{"compound": "reaction CrO2F(g) + e⁻ → CrO2⁻(g) + F(g)", "method": "CCSD(T)//ωB97X-D3(BJ)", "remark": "not checked against measurements; some of this molecule's thresholds have a large triples correction; spin-contaminated", "thermodynamic threshold energy at 0 K [eV]": 2.60}
{"compound": "gaseous RhS2", "system": "name: rhodium disulfide", "method": "r2SCAN-D4//ωB97X-D3(BJ)", "remark": "the doublet is spin-contaminated, so the true gap may differ much; a ground state's spin is unsure; a species has a lower, rearranged form", "electronic energy difference E(doublet) − E(quartet) [eV]": 0.04}